| Compound | Space group | Case | experimental value | Method | Remark | Result |
|---|---|---|---|---|---|---|
| alpha-sodium trioxovanadate(V) | - | - | - | DFT (r2SCAN) | - | spontaneous polarisation 0.0 μC/cm² |
| Ba2YTaS6 | Fm-3m | - | - | hybrid DFT (HSE06) | - | electronic permittivity 7.39; refractive index 2.72; birefringence 0.000; reflectance below the gap 0.214; electronic polarisability 41.5 Å³ per formula unit |
| Na$_2$CuAs | No. 63 | - | - | DFT (r2SCAN) | without LO-TO splitting | highest zone-center phonon frequency 296 cm⁻¹ |
| ordered Mg$_{0.5}$Zn$_{0.5}$Se | No. 31 | - | - | r²SCAN+rVV10 | - | mean phonon frequency (Mg) 257 cm-1; mean phonon frequency (Zn) 144 cm-1; mean phonon frequency (Se) 148 cm-1 |
| TiNb$_5$Ir$_2$ | No. 115 | - | - | DFT (r2SCAN) | - | root mean square Fermi speed 0.45 ×10⁶ m/s; coupling weighted logarithmic mean phonon energy 20 meV; coupling weighted root mean square phonon energy 22 meV; lambda times mean square phonon energy 180 meV²; phonon energy below which half of lambda lies 20 meV; highest phonon energy 41 meV |
| K$_2$SiAs$_2$ | No. 72 | at 600 K | - | r²SCAN+rVV10 | - | frequency below which heat is carried (50%) 40 cm-1; frequency below which heat is carried (90%) 185 cm-1 |
| Sn2GeF8 | C2/m | - | - | r²SCAN+rVV10 | has imaginary modes | most imaginary phonon frequency -38 cm-1; highest phonon frequency 647 cm-1; highest longitudinal phonon frequency at gamma 647 cm-1 |
| CaSn$_4$Te$_5$ | No. 71 | - | - | HSE06 + spin-orbit coupling | - | undoped carriers of each sign (300 K) 7.4e+14 per cm³; undoped carriers of each sign (600 K) 1.7e+17 per cm³; undoped carriers of each sign (900 K) 1.9e+18 per cm³ |
| C$_{12}$H$_{12}$Ag$_2$CoN$_8$ | No. 114 | - | - | r²SCAN+rVV10 | - | mean on site force constant (Ag) 154 N/m; mean on site force constant (Co) 253 N/m; mean on site force constant (C) 818 N/m; mean on site force constant (N) 636 N/m; mean on site force constant (H) 230 N/m |
| La$_3$Au$_3$Bi$_4$ | No. 220 | Au 4f7/2 XPS peak | - | hybrid DFT (HSE06) | - | binding energy from the valence band top 83.54 eV |
| perovskite zinc metagermanate | No. 62 | at 600 K | - | DFT (r2SCAN) | - | lattice thermal conductivity 3.6 W/(m K); isotopically pure lattice thermal conductivity 3.6 W/(m K); lattice thermal conductivity in 100 nm grains 3.1 W/(m K); lattice thermal diffusivity 0.87 mm²/s; isochoric heat capacity 4.12 MJ/(m³ K); heat capacity weighted anharmonic linewidth percent of frequency 5.7 |
| CuP4Se4I | Cmce | at 300 K | - | r²SCAN+rVV10 | - | frequency below which heat is carried (50%) 29 cm-1; frequency below which heat is carried (90%) 115 cm-1 |
| ScTiO | No. 129 | - | - | DFT (r2SCAN) | has imaginary modes | most imaginary phonon frequency -67 cm-1; highest phonon frequency 444 cm-1 |
| ordered In$_{0.75}$Ga$_{0.25}$N | No. 8 | holes | - | r²SCAN + spin-orbit coupling | The undoped crystal's own electrons and holes change the coefficient by 10 μV/K or more up to 10¹⁹ per cm³ at 600 K and up to 10²⁰ at 900 K, and the second set's often at heavier doping and lower temperature too. Those values, of which some even have their sign reversed, hang on the gap, and on giving electrons and holes the same relaxation time. r2SCAN usually makes a gap too narrow. HSE06 gives these bands a gap of 1.02 eV | Seebeck coefficient at 600 K (doping 1e+18 per cm³) -135 μV/K; Seebeck coefficient at 600 K (doping 1e+19 per cm³) 429 μV/K; Seebeck coefficient at 600 K (doping 1e+20 per cm³) 301 μV/K; Seebeck coefficient at 600 K (doping 1e+21 per cm³) 148 μV/K |
| hexagonal H7Mg3Mn | P63/mmc | - | density = 2.3 g/cm³ | DFT (r2SCAN) | - | energy above hull 0.0 meV/atom; cohesive energy 2.53 eV/atom; density 2.35 g/cm³ |
| Ba$_3$B$_2$N$_4$ (barium nitridoborate) | No. 19 | holes | - | HSE06 + spin-orbit coupling | The holes are so heavy that they may hop rather than move in bands, which the calculation assumes | Seebeck coefficient at 900 K (doping 1e+18 per cm³) 816 μV/K; Seebeck coefficient at 900 K (doping 1e+19 per cm³) 618 μV/K; Seebeck coefficient at 900 K (doping 1e+20 per cm³) 419 μV/K; Seebeck coefficient at 900 K (doping 1e+21 per cm³) 219 μV/K |
| Cs4Bi2CdCl12 | R-3m | - | - | r²SCAN and r²SCAN+rVV10 | - | highest polar longitudinal frequency 293 cm-1 |
| NbCoSi | No. 62 | - | - | r²SCAN + spin-orbit coupling | The undoped crystal's own electrons and holes change the coefficient by 10 μV/K or more up to 10²¹ per cm³ at 300 K, up to 10²¹ at 600 K and up to 10²¹ at 900 K, and the second set's often at heavier doping and lower temperature too. Those values, of which some even have their sign reversed, hang on the overlap, and on giving electrons and holes the same relaxation time | undoped Seebeck coefficient with scattering by density of states (300 K) -13 μV/K; undoped Seebeck coefficient with scattering by density of states (600 K) -24 μV/K; undoped Seebeck coefficient with scattering by density of states (900 K) -20 μV/K |
| SmPtSn | No. 189 | - | - | DFT (r2SCAN) | - | resistivity at 300 K 36.0 μΩ cm |
| NaAlP$_2$S$_6$ | No. 43 | at 600 K | - | DFT (r2SCAN) | - | frequency below which heat is carried in 100 nm grains (50%) 44 cm-1; frequency below which heat is carried in 100 nm grains (90%) 107 cm-1 |
| LuCu2Si2 | I4/mmm | - | - | DFT (r2SCAN) | - | rms displacement at 298 K (Lu, c) 0.081 Å; rms displacement at 298 K (Lu, perpendicular to c) 0.069 Å; rms displacement at 298 K (Cu, c) 0.080 Å; rms displacement at 298 K (Cu, perpendicular to c) 0.081 Å; rms displacement at 298 K (Si, c) 0.069 Å; rms displacement at 298 K (Si, perpendicular to c) 0.073 Å |
| BaSr$_2$CrO$_5$ | No. 140 | - | - | r²SCAN+U | - | mean phonon frequency (Ba) 96 cm-1; mean phonon frequency (Sr) 138 cm-1; mean phonon frequency (Cr) 346 cm-1; mean phonon frequency (O) 347 cm-1 |
| Na$_3$BiO$_3$ | No. 217 | - | - | DFT (r2SCAN) | - | largest shear thickness coupling k2 0.0 %; largest clamped film e31f 0.02 C/m²; largest harvesting figure 0.01 GPa |
| BaPdS$_2$ | No. 63 | at 300 K | - | r²SCAN+rVV10 | - | lattice thermal conductivity within one 100 nm grain (a) 1.5 W/(m K); lattice thermal conductivity within one 100 nm grain (b) 1.3 W/(m K); lattice thermal conductivity within one 100 nm grain (c) 2.6 W/(m K) |
| ordered MgTe$_{0.5}$S$_{0.5}$ | No. 160 | holes | - | r²SCAN + spin-orbit coupling | - | Seebeck coefficient at 900 K (doping 1e+18 per cm³) 612 μV/K; Seebeck coefficient at 900 K (doping 1e+19 per cm³) 414 μV/K; Seebeck coefficient at 900 K (doping 1e+20 per cm³) 219 μV/K; Seebeck coefficient at 900 K (doping 1e+21 per cm³) 73 μV/K |
| SrPdPtSi$_2$ | No. 119 | Si 2p XPS peak, reference: silicon, in space group 227 | - | DFT (r2SCAN) | - | binding energy from the Fermi level 99.05 eV; binding energy shift 0.26 eV; initial state part of the shift 0.77 eV; screening part of the shift -0.50 eV |
| pyrite-type palladium pernitride | - | conduction electrons | - | HSE06 + spin-orbit coupling | - | Seebeck coefficient at 900 K (doping 1e+18 per cm³) 5 μV/K; Seebeck coefficient at 900 K (doping 1e+19 per cm³) -1 μV/K; Seebeck coefficient at 900 K (doping 1e+20 per cm³) -55 μV/K; Seebeck coefficient at 900 K (doping 1e+21 per cm³) -110 μV/K |
| rosiaite-type calcium metaantimonate | - | holes | - | HSE06 + spin-orbit coupling | The holes are so heavy that they may hop rather than move in bands, which the calculation assumes | Seebeck coefficient at 600 K (doping 1e+18 per cm³) 861 μV/K; Seebeck coefficient at 600 K (doping 1e+19 per cm³) 663 μV/K; Seebeck coefficient at 600 K (doping 1e+20 per cm³) 465 μV/K; Seebeck coefficient at 600 K (doping 1e+21 per cm³) 270 μV/K |
| TiGeF6 | Fm-3m | - | - | r²SCAN+U | has imaginary modes | electronic permittivity 2.77; refractive index 1.67; birefringence 0.000; reflectance below the gap 0.062; electronic polarisability 12.2 Å³ per formula unit; highest polar longitudinal frequency 668 cm-1 |
| Bi$_2$In$_4$S$_9$ | No. 11 | holes | - | r²SCAN + spin-orbit coupling | - | Seebeck coefficient at 600 K (doping 1e+18 per cm³) 688 μV/K; Seebeck coefficient at 600 K (doping 1e+19 per cm³) 490 μV/K; Seebeck coefficient at 600 K (doping 1e+20 per cm³) 294 μV/K; Seebeck coefficient at 600 K (doping 1e+21 per cm³) 119 μV/K |
| ZrSeS | No. 156 | at 600 K | - | r²SCAN+rVV10 | - | median free path (heat carriers) 29 nm; median speed (heat carriers) 3.0 km/s; median lifetime (heat carriers) 8.6 ps |
| La$_3$WN$_5$ | No. 140 | - | - | r²SCAN + spin-orbit coupling | The undoped crystal's own electrons and holes change the coefficient by 10 μV/K or more up to 10¹⁸ per cm³ at 900 K, and the second set's often at heavier doping and lower temperature too. Those values hang on the gap, and on giving electrons and holes the same relaxation time. r2SCAN usually makes a gap too narrow. HSE06 gives these bands a gap of 1.57 eV | undoped conductivity over relaxation time (600 K) 0.00065 ×10¹⁸ per Ω m s; undoped conductivity over relaxation time (900 K) 0.035 ×10¹⁸ per Ω m s |